Relaxed structures from a DFT study of one HF molecule in silicon-rich hydrogenated amorphous silicon nitride (SiN:H) with 13% H (modelled as Si52N56H16)

They can include metastable forms, forms that only their symmetry keeps from distorting, and reference structures, such as a clean host or a free molecule. Many lattices were held, and may come from another functional. Learned potentials proposed many of the starting structures, and made any amorphous part.

A cell of the film with one added HF (1 F, 17 H, 56 N and 52 Si atoms), relaxed in r2SCAN+rVV10:
126
Lattice="11.427 0.189 -0.0512 0.1882 11.3242 -0.0172 -0.0513 -0.0174 10.9623" pbc="T T T"
Si 4.631 7.611 0.073
N 8.706 6.057 0.193
Si 8.211 1.478 0.273
Si 3.287 2.583 0.266
N 8.793 8.877 0.325
Si 0.947 10.745 0.286
H 0.28 3.401 0.436
N 0.658 5.678 0.399
Si 5.475 0.423 0.779
Si 8.686 4.443 0.798
Si 2.347 5.755 0.805
N 6.588 1.732 1.049
N 11.332 9.651 0.974
N 3.772 1.017 1.137
N 3.155 4.133 1.192
Si 8.724 7.399 1.263
Si 8.374 10.228 1.363
N 6.609 10.296 1.392
Si 6.308 5.917 1.467
H 3.58 9.918 1.473
N 8.877 0.483 1.551
N 7.148 4.434 1.595
Si 2.759 11.112 1.645
N 4.701 8.246 1.705
Si 11.151 5.728 1.858
N 9.945 4.477 1.955
N 7.208 7.332 2.067
N 10.27 7.254 2.103
Si 6.227 8.829 2.243
Si 6.738 2.924 2.329
N 2.379 6.716 2.321
N 4.943 5.765 2.484
Si 10.695 8.898 2.473
Si 4.063 4.331 2.69
Si 3.981 7.149 2.811
N 9.067 9.516 2.804
N 8.285 2.595 3.226
Si 8.99 0.978 3.295
N 5.265 3.171 3.252
N 2.14 11.063 3.306
Si 1.464 5.718 3.431
Si 9.298 4.041 3.509
H 4.019 1.193 3.622
H 7.207 6.831 3.717
N 10.696 0.963 3.77
N 2.835 4.71 3.899
N 0.188 9.031 3.933
N 6.521 9.21 3.909
H 8.455 5.08 4.098
Si 0.619 10.725 4.092
Si 2.75 0.907 4.281
Si 8.19 9.652 4.27
N 1.677 2.243 4.401
N 4.206 7.656 4.422
N 10.684 3.88 4.505
F 7.089 6.565 4.643
N 8.303 11.379 4.581
Si 11.406 2.314 4.658
N 0.534 6.264 4.84
Si 5.46 2.938 5.004
H 4.243 6.801 4.994
Si 2.509 3.613 5.121
Si 5.321 8.84 5.062
H 6.033 1.592 5.182
Si 0.542 7.934 5.321
H 0.909 10.853 5.531
H 6.383 3.96 5.551
Si 11.358 5.028 5.746
N 3.94 3.007 5.835
N 3.091 0.44 5.898
Si 3.909 10.236 6.184
Si 8.035 0.321 6.336
N 1.433 4.164 6.308
Si 9.102 8.734 6.29
N 11.221 2.114 6.367
H 4.993 5.982 6.373
N 10.788 8.35 6.512
N 5.931 8.352 6.634
Si 2.39 8.649 6.652
H 8.359 7.576 6.814
Si 3.218 1.818 6.901
N 8.858 10.215 7.143
Si 9.726 1.823 7.182
N 6.551 0.129 7.334
Si 1.123 2.717 7.277
Si 4.987 7.048 7.414
N 3.304 7.48 7.702
Si 6.137 9.767 7.662
N 1.416 9.626 7.836
N 4.502 10.232 7.816
H 11.206 0.274 7.928
N 9.148 3.276 7.927
Si 11.505 8.757 8.035
Si 10.515 4.389 8.065
N 10.345 0.677 8.316
N 3.907 1.588 8.412
Si 9.429 10.773 8.7
N 0.47 3.236 8.803
H 3.642 4.784 8.812
N 4.595 4.43 8.897
N 0.846 7.22 8.92
H 6.777 9.278 8.9
Si 6.599 0.732 8.966
N 6.45 2.442 9.018
N 7.341 5.052 8.975
H 8.139 7.547 9.033
Si 7.862 3.422 9.089
N 10.123 5.716 9.052
Si 4.069 11.293 9.069
Si 5.741 5.683 9.215
N 10.391 9.452 9.168
Si 2.492 7.648 9.251
Si 4.742 2.788 9.372
Si 8.523 6.201 9.455
Si 2.178 9.925 9.475
N 8.109 0.357 9.787
H 10.891 1.01 9.843
N 5.335 0.12 10.026
Si 11.235 6.669 10.02
H 4.794 8.69 10.08
Si 0.845 2.488 10.428
N 3.096 6.772 10.621
N 0.093 0.941 10.723
N 8.626 3.066 10.682
Si 10.37 8.735 10.709
N 5.766 6.363 10.823

A cell of the film with one added HF (1 F, 17 H, 56 N and 52 Si atoms), relaxed in r2SCAN+rVV10:
126
Lattice="11.427 0.189 -0.0512 0.1882 11.3242 -0.0172 -0.0513 -0.0174 10.9623" pbc="T T T"
Si 4.636 7.595 0.074
N 8.74 6.051 0.18
Si 8.216 1.475 0.269
Si 3.296 2.584 0.263
N 8.82 8.893 0.324
Si 0.97 10.747 0.285
H 0.281 3.402 0.433
N 0.649 5.687 0.411
Si 5.482 0.413 0.779
Si 8.684 4.442 0.798
Si 2.348 5.755 0.804
N 6.592 1.726 1.036
N 11.353 9.648 0.973
N 3.78 1.017 1.134
N 3.163 4.137 1.188
Si 8.711 7.406 1.225
Si 8.373 10.231 1.371
N 6.611 10.293 1.409
N 8.884 0.48 1.545
Si 6.318 5.923 1.483
H 3.602 9.922 1.511
N 7.144 4.428 1.581
N 4.702 8.237 1.704
Si 2.772 11.113 1.656
Si 11.16 5.704 1.869
N 9.919 4.492 1.986
N 7.207 7.353 1.983
N 10.245 7.246 2.168
Si 6.243 8.799 2.24
Si 6.735 2.916 2.314
N 2.388 6.711 2.318
N 4.96 5.76 2.51
Si 10.704 8.933 2.469
Si 4.071 4.328 2.687
Si 3.99 7.143 2.812
N 9.077 9.528 2.811
N 8.271 2.573 3.214
N 5.265 3.158 3.242
Si 8.98 0.968 3.294
N 2.129 11.076 3.307
Si 1.485 5.719 3.437
Si 9.242 4.031 3.527
H 4 1.211 3.618
H 9.671 7.012 3.573
N 10.684 0.972 3.778
N 2.846 4.704 3.895
N 0.192 9.04 3.934
N 6.542 9.147 3.917
H 8.288 4.99 4.086
Si 0.612 10.739 4.1
Si 2.735 0.92 4.282
Si 8.194 9.645 4.284
N 1.659 2.255 4.4
N 4.196 7.661 4.421
N 10.64 3.901 4.52
F 9.303 6.932 4.516
N 8.286 11.381 4.575
Si 11.385 2.334 4.659
N 0.593 6.272 4.847
Si 5.453 2.928 4.994
H 4.152 6.827 5.019
Si 2.506 3.616 5.12
Si 5.32 8.839 5.057
H 6.028 1.586 5.184
Si 0.554 7.941 5.325
H 6.373 3.957 5.538
H 0.902 10.863 5.538
Si 11.355 5.05 5.745
N 3.936 3.005 5.831
N 3.086 0.443 5.895
Si 3.917 10.243 6.178
Si 8.044 0.32 6.332
N 1.427 4.168 6.303
Si 9.115 8.741 6.274
N 11.218 2.126 6.367
H 4.992 5.979 6.37
N 10.802 8.359 6.516
N 5.931 8.336 6.624
Si 2.398 8.658 6.652
H 8.36 7.615 6.84
Si 3.217 1.819 6.902
N 8.881 10.227 7.143
Si 9.726 1.832 7.182
N 6.558 0.123 7.33
Si 1.122 2.724 7.274
Si 4.985 7.042 7.417
N 3.304 7.48 7.699
Si 6.149 9.758 7.652
N 1.431 9.633 7.84
N 4.515 10.226 7.808
H 11.215 0.297 7.931
N 9.15 3.287 7.923
Si 11.516 8.768 8.031
Si 10.52 4.401 8.056
N 10.355 0.698 8.324
N 3.913 1.58 8.408
Si 9.442 10.786 8.694
N 0.475 3.246 8.803
H 3.642 4.771 8.791
N 4.596 4.418 8.877
N 0.847 7.23 8.929
H 6.789 9.265 8.887
Si 6.607 0.727 8.962
N 6.457 2.437 9.015
N 7.341 5.048 8.973
N 10.128 5.73 9.038
H 8.131 7.547 9.038
Si 7.867 3.42 9.089
Si 4.082 11.286 9.065
Si 5.737 5.671 9.218
N 10.41 9.47 9.166
Si 2.496 7.648 9.251
Si 4.748 2.782 9.365
Si 8.524 6.198 9.444
Si 2.195 9.925 9.475
N 8.117 0.358 9.783
H 10.903 1.011 9.847
N 5.345 0.11 10.024
Si 11.231 6.675 10.021
H 4.806 8.673 10.08
Si 0.853 2.492 10.425
N 3.092 6.769 10.618
N 0.11 0.941 10.725
N 8.637 3.065 10.682
Si 10.385 8.755 10.699
N 5.75 6.331 10.827

A cell of the film with one added HF (1 F, 17 H, 56 N and 52 Si atoms), relaxed in r2SCAN+rVV10:
126
Lattice="11.427 0.189 -0.0512 0.1882 11.3242 -0.0172 -0.0513 -0.0174 10.9623" pbc="T T T"
Si 4.645 7.615 0.081
N 8.735 6.056 0.181
Si 8.206 1.484 0.269
Si 3.289 2.584 0.26
N 8.807 8.893 0.317
Si 0.963 10.728 0.279
H 0.261 3.401 0.401
N 0.665 5.684 0.398
Si 5.479 0.418 0.787
Si 8.688 4.449 0.793
Si 2.356 5.762 0.794
N 6.586 1.739 1.049
N 11.352 9.641 0.969
N 3.777 1.018 1.138
N 3.159 4.137 1.192
Si 8.727 7.406 1.245
Si 8.377 10.233 1.36
N 6.613 10.3 1.416
N 8.872 0.495 1.548
Si 6.324 5.936 1.491
H 3.598 9.919 1.497
N 7.154 4.44 1.599
Si 2.769 11.111 1.64
N 4.709 8.245 1.716
Si 11.149 5.739 1.851
N 9.94 4.486 1.964
N 7.216 7.356 2.004
N 10.273 7.26 2.096
Si 6.251 8.803 2.244
Si 6.734 2.931 2.327
N 2.389 6.711 2.326
N 4.958 5.764 2.512
Si 10.705 8.898 2.464
Si 4.063 4.337 2.689
Si 3.99 7.15 2.817
N 9.089 9.533 2.799
N 8.276 2.605 3.241
Si 8.976 0.978 3.289
N 5.262 3.172 3.258
N 2.133 11.082 3.297
Si 1.46 5.722 3.429
Si 9.274 4.061 3.507
H 3.989 1.246 3.601
N 10.686 0.961 3.75
N 2.826 4.708 3.906
N 0.199 9.029 3.928
N 6.554 9.147 3.923
H 8.425 5.122 4.096
Si 0.617 10.726 4.081
Si 2.74 0.919 4.274
Si 8.208 9.637 4.261
N 1.653 2.25 4.427
N 4.207 7.662 4.428
N 10.665 3.889 4.506
Si 11.376 2.31 4.635
N 8.29 11.371 4.575
N 0.545 6.261 4.861
Si 5.45 2.962 5.01
H 4.164 6.829 5.028
Si 2.503 3.608 5.118
Si 5.332 8.838 5.063
H 6.04 1.628 5.218
Si 0.557 7.945 5.326
H 0.906 10.865 5.519
H 6.351 4.007 5.551
Si 11.319 5.03 5.745
N 3.926 3.024 5.85
N 3.117 0.45 5.879
Si 3.93 10.247 6.174
Si 8.02 0.306 6.329
N 11.18 2.09 6.334
N 1.418 4.148 6.339
Si 9.124 8.733 6.277
H 4.997 5.984 6.382
N 10.808 8.375 6.517
N 5.95 8.339 6.629
Si 2.4 8.681 6.652
H 8.391 7.54 6.751
Si 3.225 1.809 6.904
N 8.834 10.195 7.144
Si 9.691 1.809 7.17
N 6.549 0.13 7.337
Si 1.078 2.609 7.274
Si 4.991 7.05 7.428
H 1.906 4.829 7.46
N 3.32 7.522 7.686
Si 6.149 9.76 7.659
N 1.429 9.668 7.829
N 4.516 10.237 7.807
H 11.183 0.27 7.926
N 9.118 3.27 7.901
Si 11.515 8.807 8.041
Si 10.504 4.344 8.08
N 10.319 0.675 8.304
N 3.916 1.593 8.412
F 2.165 5.095 8.458
Si 9.41 10.771 8.702
N 0.394 3.112 8.78
H 3.697 4.759 8.82
N 4.662 4.419 8.917
N 0.835 7.301 8.946
H 6.781 9.273 8.901
Si 6.601 0.725 8.971
N 6.464 2.429 9.026
N 7.368 5.062 8.969
N 10.158 5.694 9.045
H 8.195 7.546 9.011
Si 7.858 3.424 9.088
Si 4.078 11.293 9.068
Si 5.765 5.68 9.233
Si 2.504 7.634 9.238
N 10.392 9.477 9.171
Si 4.762 2.79 9.378
Si 8.559 6.196 9.446
Si 2.202 9.92 9.472
N 8.104 0.349 9.795
H 10.878 0.99 9.857
N 5.339 0.116 10.03
Si 11.25 6.676 10.011
H 4.819 8.697 10.094
Si 0.833 2.462 10.42
N 3.102 6.797 10.631
N 0.089 0.917 10.727
N 8.63 3.069 10.678
Si 10.378 8.739 10.702
N 5.766 6.354 10.837

A cell of the film with one added HF (1 F, 17 H, 56 N and 52 Si atoms), relaxed in r2SCAN+rVV10:
126
Lattice="11.099 -0.0398 -0.0153 -0.0393 11.3021 -0.1179 -0.0156 -0.1183 11.2209" pbc="T T T"
Si 3.163 7.549 -0.075
Si 8.299 7.888 -0.068
Si 0.86 5.434 0.035
N 1.458 7.105 -0.047
N 7.559 9.416 -0.027
Si 10.631 1.586 0.25
Si 1.655 2.599 0.299
N 9.951 8.065 0.43
N 10.347 5.086 0.534
Si 3.605 4.767 0.564
N 5.032 10.091 0.564
N 1.943 4.321 0.806
Si 0.825 10.461 0.842
N 9.3 2.566 0.855
N 4.088 6.4 0.917
H 4.397 1.176 1.01
Si 7.457 6.051 1.027
Si 3.544 9.431 1.105
N 2.482 10.798 1.057
H 5.307 3.3 1.345
Si 6.507 9.603 1.303
N 10.919 0.373 1.432
Si 2.989 1.119 1.411
N 4.34 3.585 1.472
Si 5.497 6.566 1.972
H 6.222 1.462 2.073
Si 10.442 8.265 2.058
Si 10.022 5.508 2.224
N 0.663 9.399 2.166
H 7.126 10.633 2.163
N 6.393 8.152 2.319
N 8.472 6.274 2.436
N 0.056 6.805 2.521
Si 9.305 2.558 2.712
N 3.28 8.589 2.65
N 2.81 1.727 3.012
Si 3.649 3.194 3.013
N 9.2 8.836 3.124
Si 10.724 0.674 3.204
N 10.098 4.065 3.226
Si 7.87 7.736 3.344
Si 1.919 9.408 3.401
Si 6.184 1.71 3.53
N 5.003 6.078 3.56
H 6.202 10.762 3.611
N 7.817 2.469 3.75
N 5.114 3.034 3.875
Si 3.763 7.384 3.855
N 2.326 6.347 4.027
H 7.987 5.023 4.07
Si 0.765 6.986 4.065
N 5.578 0.117 4.157
N 2.675 10.703 4.236
Si 1.995 0.951 4.309
Si 9.596 10.142 4.274
Si 2.462 4.665 4.366
Si 5.181 4.595 4.619
N 1.074 8.579 4.662
H 8.287 10.627 4.809
Si 7.879 3.823 4.889
Si 10.543 4.403 4.91
N 10.642 6.134 4.928
Si 4.291 10.407 4.883
N 4.33 8.596 4.999
N 1.072 3.908 5.194
N 3.733 4.776 5.506
N 6.436 4.184 5.722
N 2.422 1.589 5.881
Si 7.465 7.932 5.87
N 9.243 3.85 5.977
Si -0.006 9.17 5.976
N 6.207 6.814 6.243
Si 10.327 6.921 6.379
Si 1.488 2.875 6.549
Si 5.082 8.109 6.492
N 6.479 9.209 6.54
N 4.444 10.945 6.556
H 10.969 1.349 6.659
H 4.794 2.245 6.825
N 8.814 7.577 6.871
H 6.996 0.499 6.998
Si 3.76 1.203 7.006
Si 6.343 5.292 6.987
Si 3.329 5.127 7.082
N 0.136 2.149 7.313
Si 6.063 10.691 7.274
N 10.554 5.521 7.449
H 1.185 10.725 7.354
N 0.3 10.218 7.459
N 2.502 3.734 7.626
N 2.257 6.461 7.58
Si 9.255 4.409 7.691
N 4.848 5.307 7.828
H 8.971 1.238 7.861
N 7.645 4.956 8.056
Si 3.334 7.784 8.098
H 2.538 9.011 8.306
Si 0.727 6.099 8.451
Si 9.198 7.95 8.527
Si 10.09 1.89 8.585
N 10.886 7.463 9.004
N 9.139 9.637 8.951
N 6.153 10.487 9.025
Si 10.724 10.413 9.104
N 9.583 3.425 9.22
H 2.182 11.049 9.16
Si 3.191 0.868 9.289
Si 2.429 3.828 9.306
F 5.623 2.665 9.426
Si 4.886 5.789 9.466
N 1.083 4.873 9.609
Si 7.273 5.641 9.6
N 8.154 7.133 9.561
N 3.982 7.269 9.626
H 4.96 3.314 9.741
N 10.57 0.773 9.823
Si 7.744 10.308 9.802
N 2.338 2.265 9.932
N 3.884 4.497 10.091
Si 5.126 11.145 10.34
H 8.152 0.356 10.354
N 0.521 9.729 10.469
Si 0.191 8.042 10.591
Si 9.23 3.841 10.946
N 7.742 4.704 11.011
H 6.038 0.866 11.074

A cell of the film with one added HF (1 F, 17 H, 56 N and 52 Si atoms), relaxed in r2SCAN+rVV10:
126
Lattice="11.099 -0.0398 -0.0153 -0.0393 11.3021 -0.1179 -0.0156 -0.1183 11.2209" pbc="T T T"
N 1.467 7.1 -0.068
Si 8.301 7.87 -0.074
Si 0.859 5.429 0.023
N 7.551 9.395 -0.04
Si 10.632 1.579 0.26
Si 1.646 2.605 0.303
N 9.956 8.052 0.414
N 10.343 5.088 0.53
Si 3.592 4.774 0.559
N 5.04 10.128 0.56
N 9.297 2.566 0.85
N 1.928 4.322 0.814
Si 0.822 10.457 0.831
N 4.081 6.408 0.927
H 4.382 1.186 1.02
Si 7.449 6.035 1.021
N 2.479 10.802 1.046
Si 3.549 9.442 1.094
Si 6.511 9.604 1.295
N 10.917 0.362 1.431
Si 2.973 1.125 1.415
H 5.287 3.313 1.355
N 4.321 3.597 1.483
Si 5.49 6.569 1.965
Si 10.449 8.254 2.041
H 6.217 1.476 2.066
N 0.669 9.386 2.147
Si 10.022 5.5 2.219
H 7.139 10.631 2.154
N 6.391 8.151 2.306
N 8.461 6.244 2.431
N 0.056 6.794 2.515
N 3.283 8.601 2.645
Si 9.3 2.557 2.695
N 2.786 1.732 3.016
Si 3.625 3.199 3.017
N 9.204 8.806 3.1
Si 10.685 0.66 3.203
N 10.112 4.056 3.223
Si 7.87 7.724 3.328
Si 1.912 9.412 3.392
Si 6.17 1.737 3.519
N 5.002 6.087 3.557
H 6.22 10.784 3.634
N 7.789 2.557 3.701
Si 3.761 7.395 3.849
N 5.089 3.04 3.883
N 2.321 6.357 4.033
Si 0.756 6.988 4.062
N 5.576 0.137 4.151
H 8.114 5.132 4.188
Si 9.558 10.132 4.242
N 2.666 10.708 4.234
Si 1.97 0.952 4.313
Si 2.46 4.676 4.376
Si 5.17 4.608 4.609
N 1.057 8.585 4.652
H 8.21 10.524 4.736
Si 7.885 3.868 4.869
Si 10.564 4.394 4.898
N 10.631 6.123 4.925
Si 4.285 10.419 4.875
N 4.33 8.607 4.995
N 1.079 3.91 5.215
N 3.735 4.794 5.508
F 9.599 1.235 5.551
N 6.444 4.209 5.696
H 9.456 2.193 5.825
N 2.427 1.596 5.882
Si 7.463 7.94 5.859
N 9.267 3.74 5.985
Si -0.033 9.178 5.96
N 6.204 6.824 6.238
Si 10.323 6.922 6.374
Si 5.078 8.118 6.489
N 6.479 9.214 6.54
Si 1.508 2.88 6.574
N 4.443 10.952 6.552
H 0.033 1.3 6.842
H 4.808 2.243 6.856
N 8.806 7.565 6.867
H 6.998 0.505 6.993
Si 3.757 1.206 7.007
Si 6.344 5.306 6.977
Si 3.34 5.132 7.09
Si 6.064 10.696 7.267
N 0.216 2.142 7.409
N 10.545 5.508 7.436
H 1.235 10.614 7.393
N 0.295 10.21 7.456
N 2.533 3.737 7.634
N 2.262 6.459 7.589
Si 9.262 4.397 7.718
N 4.863 5.295 7.829
H 8.986 1.269 7.908
N 7.643 4.936 8.047
Si 3.344 7.781 8.106
H 2.546 9.005 8.319
Si 0.725 6.085 8.446
Si 9.195 7.942 8.52
Si 10.12 1.896 8.623
N 9.132 9.632 8.942
N 10.882 7.451 8.99
N 6.15 10.504 9.023
Si 10.718 10.406 9.101
H 2.188 11.04 9.147
N 9.585 3.431 9.235
Si 3.172 0.878 9.288
Si 2.448 3.832 9.315
Si 4.884 5.76 9.473
N 1.065 4.853 9.598
Si 7.266 5.633 9.597
N 8.157 7.117 9.553
N 4.016 7.276 9.623
N 10.568 0.759 9.844
Si 7.741 10.297 9.799
N 2.33 2.265 9.939
N 3.838 4.543 10.101
Si 5.112 11.163 10.328
H 8.146 0.34 10.374
N 0.523 9.721 10.456
Si 0.197 8.033 10.575
H 5.985 0.964 10.998
Si 9.232 3.843 10.952
N 7.732 4.685 11.004
Si 3.162 7.43 11.135
